| crystal | symmetry | system | theory | remark | result |
|---|---|---|---|---|---|
| Fe3Si | P63/mmc, no. 194 | In_{Si}, doped with 25% indium | MVS | - | electronic density of states near the Fermi level (within about 0.4 eV) 0.601 states/eV per atom; spin polarization near EF -40.52 %; total spin magnetic moment of the cell 30.27 μB; highest spin magnetic moment among all atomic sites 2.635 μB |
| ZrTa3Ga2(110) | Fmm2, no. 42 | slab thickness = 6.7 Å | r2SCAN | - | surface energy per unit area 2.35 J m⁻² |
| Sc2RuIr(110) | Fm-3m, no. 225 | slab thickness = 9.0 Å | PET-MAD-S 1.6 (machine-learned potential) | - | surface energy per unit area 2.28 J m⁻² |
| HfZrS4 | C2/c | neutral S interstitial, 36-atom cell, from the pure elements | optPBE-vdW | doubtful: it includes the strain energy of another functional's geometry | defect formation enthalpy ΔHf 1.35 eV |
| Nb3Au2 | I4/mmm, no. 139 | As_{Au}, 1/10 substitution | PBEsol | - | electronic density of states near the Fermi level (within about 0.4 eV) 0.604 states/eV per atom |
| LaF3 | P-3c1 | O substituting for F (next to 6 F and 3 La), 1 in 54 | SevenNet-0+D3(BJ) (machine-learned potential) | - | substitution energy 3.28 eV |
| Ba3YHf2O9 | P-3m1, no. 164 | V_{Ba}⁰ (site 2 of 2), 30-atom simulation cell | HSE06 | - | electronic density of states near the Fermi level (within about 0.4 eV) 0.589 states/eV per atom |
| K2NaGa3Te6 | C2/m, no. 12 | - | PET-MAD-S 1.6 (machine-learned potential) | - | volume 30.0 Å³ per atom |
| CaIr2O6 | P-31m | - | r2SCAN | - | total magnetic moment per atom 0.44 Bohr magnetons per atom |
| NbNi2Al | P4/mmm, no. 123 | - | PBEsol | - | frequency of the lowest Γ-point optical mode (negative values denote imaginary frequencies) 163.6 cm⁻¹ |
| Zr4NS | - | (110) film, about 8 Å thick ({100} on the underlying tetragonal axes), with Se for the outermost S | PBEsol | - | electron work function 3.13 eV |
| Rb2O(11-20) | R-3m, no. 166 | slab thickness = 6.3 Å | HSE06 | doubtful: the cells may differ in a second way, such as a distortion that only some of them made, so their differences needn't come from the stated change | E_vac − E_VBM 2.46 eV |
| Rh4CoNi5(110) | C2/m, no. 12 | slab thickness = 10.5 Å | PET-OMat-S (machine-learned potential) | - | surface energy per unit area 2.38 J m⁻² |
| AuGeAs2 | I-42d | neutral Ge vacancy, 32-atom cell | r2SCAN+rVV10 | - | electronic density of states near the Fermi level (within about 0.4 eV) 0.463 states/eV per atom |
| δ′-Ti2N | I41/amd | (101) surface, 7.4 Å film | HISS | doubtful: it includes the strain energy of another functional's geometry | surface energy per unit area 2.76 J m⁻² |
| AgCu5(010) | Cmmm, no. 65 | slab thickness = 10.9 Å | r2SCAN | - | avg. NN distance rNN 2.568 Å; vertical distance between the film's topmost and bottommost nuclei 9.204 Å; shortest nearest-neighbor distance 2.513 Å |
| Pb7S4Se3 | P1 | Te substituting for Se (site 2 of 3), 1 in 6 | PBEsol | - | unit-cell edge length a 4.275 Å; unit cell dimension b 4.267 Å; lattice parameter c 21.16 Å; average distance from the dopant site to its 6 nearest neighbors 3.079 Å; volume change per atom 1.507 % |
| ordered Ta0.375Nb0.625 | P4/mmm, no. 123 | - | MACE-MPA-0 (machine-learned potential) | - | formation energy per atom 0.00 eV per atom |
| layered LiRhO2 | R-3m | (11-20) surface, 6.1 Å film | HSE06 | - | E_vac − E_VBM 5.10 eV |
| Y6As5Bi(010) | C2/m, no. 12 | slab thickness = 18.6 Å | MACE-MPA-0 (machine-learned potential) | - | surface energy per unit area 1.40 J m⁻² |
| NbVO5 | C2 | neutral O vacancy (site 1 of 6), 28-atom cell | DD-r2SCANH | - | calculated E_LUMO − E_HOMO 2.475 eV |
| TlMnSbI6(11-20) | P312, no. 149 | slab thickness = 3.8 Å | HISS | - | electron affinity 4.14 eV |
| Zr2TiIn | P4/mmm, no. 123 | - | r2SCAN-L | - | electronic density of states near the Fermi level (within about 0.4 eV) 1.135 states/eV per atom |
| PdNi2Ge2Si | P4mm, no. 99 | - | r2SCAN+rVV10 | - | calculated band gap 0.00 eV |
| Y2PtSi | Amm2 | (010) surface, 9.9 Å film | rev-vdW-DF2 | doubtful: it includes the strain energy of another functional's geometry | surface energy per unit area 1.58 J m⁻² |
| Nb2WCN2 | P-6m2, no. 187 | P_{N}, 1/8 substitution | r2SCAN-L | - | electronic density of states near the Fermi level (within about 0.4 eV) 0.244 states/eV per atom |
| WMo10 | C2/m | (100) surface, 14.3 Å film | r2SCAN+SOC | doubtful: it includes the strain energy of another functional's geometry | surface energy per unit area 3.28 J m⁻² |
| LaNiCuGa(11-20) | R3m, no. 160 | slab thickness = 8.4 Å | PBEsol | - | surface energy per unit area 1.34 J m⁻² |
| Au7Cu2 | P-62m, no. 189 | Zn_{Au} (12-fold site), 1/21 substitution | r2SCAN | doubtful | electronic density of states near the Fermi level (within about 0.4 eV) 0.287 states/eV per atom |
| La3Y6In9Bi2Te16 | P1 | middle pair | r2SCAN | doubtful | pair binding energy (negative = bound) 0.087 eV |
| MnFeAu4Ag12 | P-1, no. 2 | - | HSE06 | doubtful: it includes the strain energy of another functional's geometry | E_mix (ref. MnAu2Ag6 and FeAu2Ag6, both C2/m) 0.201 meV per atom |
| CuCd2GaS4 | Cm | (010) surface, 3.9 Å film | LDA | - | calculated smallest direct gap 1.582 eV |